Computed values

- tetragonal BiSbTe (P4/nmm, #129): LDA DOS near E_F (about ±0.2 eV) 0.370 states/eV per atom
- FeNiSe (P-3m1): LDA DOS near E_F (about ±0.2 eV) 0.806 states/eV per atom, spin polarization ratio near the Fermi energy -17.13 %, largest atomic spin magnetic moment 2.486 Bohr magnetons
- cubic NbNi (Pm-3m, #221): LDA DOS near E_F (about ±0.2 eV) 1.369 states/eV per atom, Fermi-surface average of v_F 3.589 10⁵ m/s
- TiPdNiAl (P-6m2), on the lattice of HfPdNiAl: LAK DOS near E_F (about ±0.2 eV) 0.682 states/eV per atom
- TaGe (F-43m): LDA DOS near E_F (about ±0.2 eV) 0.829 states/eV per atom, Fermi-surface average of v_F 3.847 10⁵ m/s
- monoclinic NbTi2Te4 (C2/m, #12), biaxially strained by +2.25% in the (001) plane, cell otherwise fixed: r2SCAN DOS near E_F (about ±0.2 eV) 0.616 states/eV per atom, spin polarization ratio near the Fermi energy 41.41 %, largest atomic spin magnetic moment 0.782 Bohr magnetons
- tetragonal VZr2Sb (P4/mmm, #123): r2SCAN DOS near E_F (about ±0.2 eV) 0.690 states/eV per atom, Fermi-surface average of v_F 3.386 10⁵ m/s
- monoclinic Cu4AgIr3 (Cm, #8), -0.5% (001) biaxial strain: GAM DOS near E_F (about ±0.2 eV) 1.085 states/eV per atom
- orthorhombic Mn3P (Cmcm, #63), uniaxial strain ∥ [010]: -2.4%: MS-B86bl DOS near E_F (about ±0.2 eV) 0.755 states/eV per atom, spin polarization ratio near the Fermi energy 23.71 %, largest atomic spin magnetic moment 2.704 Bohr magnetons
- trigonal PtSnTiSe6 (P3m1, #156), uniaxial strain ∥ [1-100]: -1%: vdW-DF3-opt1 DOS near E_F (about ±0.2 eV) 0.203 states/eV per atom
- rhombohedral Zr3O (R-3c, #167), under uniaxial strain of +2.25% in the [11-20] direction, other dimensions fixed: PBEsol DOS near E_F (about ±0.2 eV) 0.459 states/eV per atom, energy relative to the unstrained structure 5.775 meV per atom, uniaxial stress (tension positive) 4.602 GPa
- rhombohedral AlCo3Ag3 (R3m, #160), ferromagnetic configuration: r2SCAN DOS near E_F (about ±0.2 eV) 0.588 states/eV per atom, spin polarization ratio near the Fermi energy -52.03 %, largest atomic spin magnetic moment 2.057 Bohr magnetons